Crystal & Theory & Remark & Result \\
\hline
Fd-3m LiGa(100) on P63mc AlN(10-10) & r2SCAN+rVV10 & this method failed a lab check: work of separation & separation work 1.46 J/m^2 \\
hexagonal Nb4AlC3 (0001)/cubic CaF2 (110) & r2SCAN+rVV10 & - & smallest cross-interface atomic separation 2.36 Å; dipole potential step across the interface 2.51 eV \\
a-Hf0.8La0.2O1.9/Ge stack & r2SCAN & a learned potential made the glass; this method failed its lab check & insulator mass density ρ 8.178 g/cm3; optical dielectric constant of the insulator 4.008 \\
PdAs2/GaN (0001) interface & r2SCAN with HSE06 band edges & this method failed its lab check & Ec − EF at the interface 0.58 eV; EF − Ev at the interface 2.57 eV \\
2D heterostructure MgAl2S4/ZrS3 & r2SCAN+rVV10 with HSE06 band edges & - & barrier height for electrons going from ZrS3 to MgAl2S4 1.685 eV \\
TaPt3 on AlGaN2(000-1) & r2SCAN with HSE06 band edges & this method failed its lab check & Ec − EF at the interface 2.24 eV; EF − Ev at the interface 1.94 eV \\
Pm-3m PbTiO3(110) on P31c Si3N4(10-10) & r2SCAN+rVV10 & - & separation work 3.30 J/m^2; smallest cross-interface atomic separation 1.64 Å; dipole potential step across the interface -2.20 eV \\
Fm-3m NaI(110) on I-42m Ag2ZnSnS4(110) & r2SCAN+rVV10 with HSE06 band edges & - & barrier height for holes going from NaI to Ag2ZnSnS4 -0.50 eV; barrier height for electrons going from Ag2ZnSnS4 to NaI 2.65 eV \\